DFT results

Co₂GeSi (space group #4), [010], [001] shear strain component = +1.5%; MACE-MPA-0 (machine-learned potential); strain energy 0.897 meV atom⁻¹; τ 1.659 GPa
4H-SiC (space group P63mc), +2.4% uniaxial strain along [1-100], other dimensions held; CHGNet 0.3.0 (machine-learned potential); strain energy 5.232 meV atom⁻¹; uniaxial stress (+ tensile, − compressive) 6.399 GPa
In2Al2N3As (space group Cm), +2.4% uniaxial strain along [010]; PET-OMAD-S (machine-learned potential); strain energy 2.377 meV atom⁻¹; uniaxial stress (+ tensile, − compressive) 2.224 GPa
VNbO4 (space group Cmmm), +3% biaxial strain in the (001) plane; MACE-MPA-0 (machine-learned potential); strain energy 15.93 meV atom⁻¹; average in-plane normal stress (+ tensile, − compressive) 7.218 GPa
SnPb₃SeTe₃ (space group #123), +1% [110] uniaxial strain; DFT (PBE); strain energy 1.078 meV atom⁻¹; uniaxial stress (+ tensile, − compressive) 1.014 GPa
Ta₂CuAgO₆ (space group #155), +0.5% [0001] uniaxial strain; PET-OMat-S (machine-learned potential); strain energy 0.150 meV atom⁻¹; uniaxial stress (+ tensile, − compressive) 0.804 GPa
Si₂GeO₆ (space group #5), +3.6% biaxial strain in (001), no Poisson relaxation; rigid-ion Morse (force field); strain energy 7.723 meV atom⁻¹; average in-plane normal stress (+ tensile, − compressive) 2.379 GPa
SnSi₂O₆ (space group #5), (001)-plane biaxial strain: -1.6%; DFT (PBEsol); strain energy 2.117 meV atom⁻¹; average in-plane normal stress (+ tensile, − compressive) -0.982 GPa
NbHfN₂ (space group #8), (001)-plane biaxial strain: -1%; PET-MAD-S 1.6 (machine-learned potential); strain energy 3.867 meV atom⁻¹; average in-plane normal stress (+ tensile, − compressive) -5.541 GPa
NbBiLi₂O₆ (space group #146), (10-10)-plane biaxial strain: -2%; DFT (PBE); strain energy 7.215 meV atom⁻¹; average in-plane normal stress (+ tensile, − compressive) -4.797 GPa
VHfSe₄, free-standing 2D crystal, uniaxial ε = -0.5% along the shortest lattice translation; PET-OMat-S (machine-learned potential); strain energy 0.168 meV atom⁻¹; in-plane uniaxial stress (+ tensile, − compressive) -0.291 N/m
Ge2BiSbTeSe4 (space group Cm), -1.2% biaxial strain in the (100) plane; DFT (PBE) (remark: doubtful); strain energy 2.130 meV atom⁻¹
CuPt-ordered GaInAs₂ (space group #160), (0001)-plane biaxial strain: +0.8%; DFT (PBE); strain energy 1.127 meV atom⁻¹; average in-plane normal stress (+ tensile, − compressive) 0.898 GPa
MgZnO2 (space group P3m1), -3% uniaxial strain along [0001], other dimensions held; DFT (PBEsol); strain energy 5.911 meV atom⁻¹; uniaxial stress (+ tensile, − compressive) -4.873 GPa
Sn₃Si₇ (space group #160), (0001)-plane biaxial strain: -2.4%; PET-OMat-S (machine-learned potential); strain energy 12.93 meV atom⁻¹; average in-plane normal stress (+ tensile, − compressive) -3.631 GPa
Ti₂SrBaO₆ (space group #6), -3% [100] uniaxial strain; DFT (PBE); strain energy 2.487 meV atom⁻¹; uniaxial stress (+ tensile, − compressive) -2.893 GPa